First-principles data

Crystal; Space group; System; Method; Density of states within about 0.2 eV of the Fermi level [states/eV per atom]; Energy relative to the unstrained cell [meV/atom]; Mean in-plane stress, positive in tension [GPa]
CoIr5Ta2; Amm2, No. 38; (001) plane strained biaxially by -0.5%; r²SCAN; 0.439; 1.579; -3.426